gaseous CHF2Cl, name: chlorodifluoromethane; G0W0@ωB97X-D3(BJ)//ωB97X-D3(BJ) (remark: not checked against measurements); ionization energy of occupied level 9, counted from the highest, degenerate levels grouped 20.2 eV; ionization energy of occupied level 10, counted from the highest, degenerate levels grouped 23.4 eV; ionization energy of occupied level 11, counted from the highest, degenerate levels grouped 27.0 eV; ionization energy of occupied level 12, counted from the highest, degenerate levels grouped 38.5 eV; ionization energy of occupied level 13, counted from the highest, degenerate levels grouped 40.3 eV
gaseous CHFI2, name: fluorodiiodomethane; G0W0@ωB97X-D3(BJ)//ωB97X-D3(BJ) (remark: not checked against measurements); ionization energy of occupied level 9, counted from the highest, degenerate levels grouped 20.8 eV; ionization energy of occupied level 10, counted from the highest, degenerate levels grouped 22.0 eV; ionization energy of occupied level 11, counted from the highest, degenerate levels grouped 24.4 eV; ionization energy of occupied level 12, counted from the highest, degenerate levels grouped 38.5 eV